Calculations on monoclinic NiAs2O (P2_1/m) with r²SCAN yield a Bader volume averaged over Ni sites of 13.5 Å3, a Bader volume averaged over As sites of 23.2 Å3 and a Bader volume averaged over O sites of 14.6 Å3.
With r2SCAN+rVV10, we obtain for monoclinic KYGeS3 (P2_1/m) a Bader volume averaged over K sites of 21.4 Å3, a Bader volume averaged over Y sites of 14.2 Å3, a Bader volume averaged over Ge sites of 17.8 Å3 and a Bader volume averaged over S sites of 33.0 Å3.
Calculations on rhombohedral Na3PSe3S (R3c) with r²SCAN yield a Bader volume averaged over Na sites of 10.2 Å3, a Bader volume averaged over P sites of 13.5 Å3, a Bader volume averaged over Se sites of 37.7 Å3 and a Bader volume averaged over S sites of 33.1 Å3.
Calculations on orthorhombic CsTl4Cl5 (Immm) with r2SCAN+rVV10 yield a Bader volume averaged over Cs sites of 37.6 Å3, a Bader volume averaged over Tl sites of 32.9 Å3 and a Bader volume averaged over Cl sites of 33.7 Å3.